First-principles data

Compound	Space group	measured	Functional	Result
monoclinic KFe2(HSeO3)(SeO3)3	P2	-	r2SCAN+U	calculated bandgap energy 2.48 eV
rhombohedral Ba3Pt2	R-3c	-	r2SCAN	spin contribution to the total magnetic moment with SOC 0.26 μB per formula unit
tetragonal Nb2Ga	P42/mnm	-	r2SCAN	DOS at E_F 0.60 per eV per atom
Mo2Pd3Pt	Pmm2	-	r2SCAN	elastic modulus c11 426 GPa; elastic modulus c12 213 GPa; elastic modulus c13 118 GPa; elastic modulus c22 361 GPa; elastic modulus c23 198 GPa; elastic modulus c33 443 GPa
tetragonal Na2LiAsS4	I-42m	-	HSE06	calculated bandgap energy 2.72 eV
trigonal KTlNbCl6	P-31c	-	r2SCAN+rVV10	E_form -1.66 eV per atom
tetragonal Cs2VBr2Cl4	I4/mmm	-	HSE06	maximum absolute site-projected moment within V spheres 0.96 Bohr magnetons
triclinic ordered Hf0.5Ti0.5O2	P1	Hf0.5Ti0.5O2 (orthorhombic, Pbcn): refractive index 2.2 (film, at 550 nm, annealed, XPS Hf:Ti 0.38:0.62)	r2SCAN shifted to the HSE06 gap	long-wavelength limit of the optical refractive index n_∞ 2.20; ion-clamped dielectric constant 4.84; 589 nm refractive index 2.26; Δn (long-wavelength limit) 0.108; double refraction for 589 nm light 0.123; Abbe number 27